DFT results

Compound	Case	Theory	Remark	Result
the reaction IrCl(CO)3* + SiCl3* → Ir(CO)3* + SiCl4* on Si-terminated IrSi(011) (axes b < a < c)	-	harmonic transition-state theory on RPBE//rev-vdW-DF2	the surface itself rearranges; only an estimate, as no saddle converged	log10 of the forward rate constant in site⁻¹ s⁻¹ at 200 °C and unit coverages -6.2; log10 of the forward rate constant in site⁻¹ s⁻¹ at 300 °C and unit coverages -2.9; log10 of the forward rate constant in site⁻¹ s⁻¹ at 400 °C and unit coverages -0.5; lg(k_rev/s⁻¹) at 300 °C, site-normalised, unit coverages 2.7
*Al(CH3)3Cl → *Al(CH3)3 + *Cl over W(110)	-	r2SCAN+rVV10//rev-vdW-DF2	the same calculation in rev-vdW-DF2 missed its lab check; a bond is so stretched that an adsorbate may be little more than its pieces; the barrier may be far too high, as the path may not begin at the reactant's lowest pose; further bonds break past the saddle	Ea from the adsorbed reactant 1.65 eV
an isolated pair of neutral He and Ni atoms	lowest electronic state found, relative to the separate atoms	scalar-relativistic CCSD(T)	not checked against measurements	energy relative to the separated atoms at R = 0.25 Å 762.4 eV; energy relative to the separated atoms at R = 0.3 Å 490.2 eV; energy relative to the separated atoms at R = 0.35 Å 326.9 eV; energy relative to the separated atoms at R = 0.4 Å 225.6 eV; energy relative to the separated atoms at R = 0.45 Å 160.5 eV; energy relative to the separated atoms at R = 0.5 Å 117.3 eV
hydroxylated monoclinic HfO2(-111), with 2.3 terminal OH and 2.3 bridging OH per nm²	band of the antisymmetric Hf-O stretch of O bonded to C and two Hf (mixed with the skeletal bend at Hf bonded to seven O; one mode per cell) at the reacting site after the step O-H* + Hf(OMe)4 → O-Hf(OMe)3* + MeOH, 1.3 nm² cell	GGA-PBEsol	such values missed their lab check in r2SCAN+rVV10; the product may have lower forms; less sure, as it couples to atoms that were held	vibrational frequency in the harmonic approximation 473 cm-1
gaseous SnCpMe3⁻	doublet, rearranged, anion of: (cyclopentadienyl)trimethyltin	ωB97X-D3(BJ)	-	stockholder (Hirshfeld) charge on Sn 0.35 e; Sn Hirshfeld spin population 0.52
polar orthorhombic (Pca21) HfO2 with Sr on 3.12% of the cation sites and compensating vacancies on 1.56% of the O sites	single-domain (001) epitaxial film at -1% in-plane biaxial strain, single Hf31SrO63 SQS, 1 ∥ long axis, 3 ∥ polarization defined relative to the fluorite phase	GGA-PBEsol	not checked against measurements	elastic constant C44 89 GPa; elastic constant C55 90 GPa; elastic constant C66 127 GPa
unpassivated silicon (100) in the p(2×2) tilted-dimer structure	S atom (bonded to 2 H, and to Si of the surface) of intact adsorbed H2S, adsorbate coverage of 0.85 per nm²	PBEsol ΔSCF on r2SCAN+rVV10 geometries	its lab check passed, but had no case like this; at best metastable, as a reacted form is lower	S 2p3/2 core-electron binding energy (CEBE) from the adsorbate-free substrate's vacuum level on a scale anchored to one measured line 169.36 eV
porous organosilicate glass (SiCOH) with two methyl groups to three Si (modelled as Si27C18O45H54)	one CO molecule, at one cell's lowest site, centred 2.65 Å from the nearest atom of the undisturbed glass, closest contact O to H 2.78 Å	PBE0-D3(BJ) on r2SCAN+rVV10 geometries	not checked against measurements; the glass is a bond-switching model	insertion energy (from the gas phase, negative when bound) -0.22 eV